Calculated properties

Formula, Case, Method, Remark, Result
InF3(01-12), "ligand transfer F* + BCl3 → Cl* + BFCl2, which hands Cl to a top In atom (originally bonded to 6 F; already with 2 Cl in place of as many F), 1.17 nm² supercell", r2SCAN+rVV10, this method missed its lab check on barriers; other bonds change too; the product has a lower form; the saddle may be that of another motion, overall activation barrier including product desorption (maximum energy increase from any state to a subsequent one) 1.59 eV
(110) surface of diamond covered with hydrogen except at the reaction site, "reaction H(g) + SiH3* → SiH2* + H2(g) (abstraction by a radical) at a surface C atom, C-H at a neighbouring site, 1.07 nm² periodic surface cell", ωB97M-V//r2SCAN+rVV10 with a CCSD(T) cluster correction, r2SCAN+rVV10 missed its lab check on barriers; no saddle was found, effective energy barrier including the desorption step (largest climb from any state to any later state) 0.08 eV
N out-diffusion at Al-terminated Al3Ta(110), "nitrogen overlayer of 4.3 atoms/nm² (3 per cell), most loosely bound atom migrating from its most stable interstitial site in the top 2.15 Å to its most stable adsorption site, others left adsorbed", BEEF-vdW on rescaled rev-vdW-DF2 geometries, not checked against measurements, "E_a (overall, without ZPE) 1.02 eV"
Ta(110) with 3.3×10¹⁴ cm⁻² F adsorbed on the terrace, "etch step *TaF3 + *F → TaF4(g) (the Ta is an adatom, and takes F from the terrace), 1.23 nm² supercell", RPBE//r2SCAN+rVV10, not checked against measurements; a lower path may exist; its electronic state is in doubt; the open-shell product is less sure, overall activation barrier including product desorption (maximum energy increase from any state to a subsequent one) 2.25 eV
nitrogen ingress at the Si/Ti-terminated (210) face of TiSi, "axes b < c < a, 1.0 N atoms/nm², from its most stable site on the surface to that up to 2.15 Å deep", BEEF-vdW on rescaled rev-vdW-DF2 geometries, not checked against measurements; a lower route may have been missed, "E_a (overall, without ZPE) 1.40 eV"
outward diffusion of S at the Nb(110) surface, "1.6 S atoms/nm², from its most stable site up to 2.15 Å deep to that on the surface", r2SCAN+rVV10 on rescaled rev-vdW-DF2 geometries, not checked against measurements; a host atom moved far off its site, "E_a (overall, without ZPE) 0.24 eV"
AlOF (amorphous), "ligand transfer F* + SiCl(CH3)3 → Cl* + SiF(CH3)3, which hands Cl to a top Al atom (originally bonded to 4 F and 2 O), 1.39 nm² supercell", RPBE//r2SCAN+rVV10, r2SCAN+rVV10 missed its lab check on barriers; a more strongly bound state lies off this path; one site of one small amorphous model; the starting site has a lower form, overall activation barrier including product desorption (maximum energy increase from any state to a subsequent one) 1.70 eV
F out-diffusion at Al-terminated NiAl(100), "4.5 at./nm² of adsorbed F (3 per simulation cell), weakest-bound atom migrating from the deeper (2.15–4.3 Å) to the shallower (≤ 2.15 Å) subsurface region, most stable site in each, others as surface spectators", RPBE on rescaled rev-vdW-DF2 geometries, not checked against measurements, "E_a (overall, without ZPE) 0.13 eV"
S out-diffusion at Si-terminated NiSi2(111), "2.0 S atoms/nm², from the most stable subsurface site within 2.58 Å of the surface to the most stable surface site", BEEF-vdW on rescaled rev-vdW-DF2 geometries, "not checked against measurements; a host atom moved far off its site; metastable, as a structure with a displaced host atom lies lower; the saddle leads to a state with a displaced host atom", "E_a (overall, without ZPE) 0.11 eV"
α-cristobalite SiO2(101) surface with 4.9 single silanol groups/nm², "reaction O-SiH2(NEt2)* + OH → O-SiH2(NEtCHMe)* + H2O (hydrogen abstraction by a radical; following O-H* + SiH2(NEt2)2 → O-SiH2(NEt2)* + HNEt2; the grafted Si is bonded to one O of the surface), cell area 1.63 nm²", HSE06-D3(BJ)//r2SCAN+rVV10, not checked against measurements; no saddle was found, "overall E_a (max. rise from any state to a later state, incl. desorption) 0.22 eV"
CaF2(111), "ligand transfer F* + TiCl4 → Cl* + TiFCl3, which hands Cl to a top Ca atom (originally bonded to 7 F), 1.52 nm² supercell", RPBE//r2SCAN+rVV10, r2SCAN+rVV10 missed its lab check on barriers; a higher saddle may lie on the way; a more strongly bound state lies off this path, overall activation barrier including product desorption (maximum energy increase from any state to a subsequent one) 1.17 eV
MgCl2(10-14), "ligand transfer Cl* + Si(CH3)3(NMe2) → NMe2* + SiCl(CH3)3, which hands NMe2 to a top Mg atom (originally bonded to 5 Cl), 1.56 nm² supercell", rev-vdW-DF2//r2SCAN+rVV10, r2SCAN+rVV10 missed its lab check on barriers; includes a rearrangement after desorption, overall activation barrier including product desorption (maximum energy increase from any state to a subsequent one) 2.16 eV
outward diffusion of N at the stepped Ru(10-15) surface, "the most weakly bound atom of an adsorbed layer of 9.9 N atoms/nm² (10 per cell), with the others left on the surface, from its most stable site 2.15 to 4.3 Å deep to that up to 2.15 Å deep", RPBE on rescaled rev-vdW-DF2 geometries, not checked against measurements, "E_a (overall, without ZPE) 0.91 eV"
LiF(100), "ligand transfer F* + Ti(NMe2)4 → NMe2* + TiF(NMe2)3, which hands NMe2 to a top Li atom (originally bonded to 5 F), 1.18 nm² cell", rev-vdW-DF2//r2SCAN+rVV10, r2SCAN+rVV10 missed its lab check on barriers; a higher saddle may lie on the way; a lower path may exist; the saddle may be that of another motion, overall activation barrier including product desorption (maximum energy increase from any state to a subsequent one) 2.06 eV
"hydroxylated wurtzite ZnO (10-10) with terminal OH, bridging OH and H2O densities of 3.0, 3.0 and 3.0 nm⁻² respectively", "reaction O-H* + Hf(NMe2)4 → O-Hf(NMe2)3* + HNMe2 (first ligand exchange), 1.34 nm² supercell", r2SCAN+rVV10, this method missed its lab check on barriers; a barrierless path may exist; includes a rearrangement after desorption, effective energy barrier including the desorption step (largest climb from any state to any later state) 0.09 eV
five-coordinate site of GaF3(01-12), "ligand transfer F* + GeCl4 → Cl* + GeFCl3, which hands Cl to a top Ga atom (originally bonded to 5 F), 2.01 nm² supercell", RPBE//r2SCAN+rVV10, r2SCAN+rVV10 missed its lab check on barriers; a more strongly bound state lies off this path; the ligand ends on another atom, overall activation barrier including product desorption (maximum energy increase from any state to a subsequent one) 1.11 eV